{"formula": "In(O2)F4", "sg": "C2/m", "xc": "hybrid DFT (HSE06)", "theoretical band gap [eV]": 2.3}
{"formula": "Ce(CO3)F", "sg": "P-62c", "xc": "hybrid DFT (HSE06)", "theoretical band gap [eV]": 4.6}
{"formula": "monoclinic sodium gallium vanadium oxide NaGa2VO6", "sg": "C2/c", "xc": "DFT (r2SCAN)", "theoretical band gap [eV]": 3.1}
{"formula": "monoclinic rubidium lanthanum plutonium selenide Rb3La2PuSe6", "sg": "C2/m", "xc": "r2SCAN+rVV10", "theoretical band gap [eV]": 1.0}